When ZrW6B7 (P-1) (close pair) is calculated with HSE06 hybrid DFT, the mean density of states in a window of roughly ±0.4 eV centred on EF is 0.298 states/eV per atom.
When Ba substituting for La in LaPt2B (P3212) (1 in 9) is calculated with TM, the mean density of states in a window of roughly ±0.4 eV centred on EF is 0.316 states/eV per atom.